DFT results

Crystal  System  Method  Remark  Result
reaction Ru(CH3)Cp(CO)2(g) + 6 NH3(g) → Ru(s) + 6 HCN(g) + 2 CO(g) + 10 H2(g)  -  RPBE//rev-vdW-DF2  this method missed its lab check, putting depositions too far uphill  ZPE-uncorrected reaction energy (electronic energies only) 13.40 eV; Gibbs free energy of reaction at 200 °C and 1 bar partial pressure of each gas 3.99 eV; Gibbs free energy of reaction at 300 °C and 1 bar partial pressure of each gas 2.52 eV; Gibbs free energy of reaction at 400 °C and 1 bar partial pressure of each gas 1.04 eV
incorporated water (one molecule, as H2O or two hydroxyls) in amorphous In-Ga-Zn-O with [In]:[Ga]:[Zn] = 4:1:1  at a site beside a void where it rests at charge 0 as two hydroxyls, with O bonded to In at 2.25 Å, In at 2.28 Å, In at 2.46 Å, and O bonded to In at 2.30 Å, In at 2.36 Å, In at 2.43 Å, In at 2.55 Å  DFT-r2SCAN  a learned potential made the glass; not checked against measurements, and a related check on crystals missed; one site in one model  energy of two hydroxyls relative to the intact molecule -0.94 eV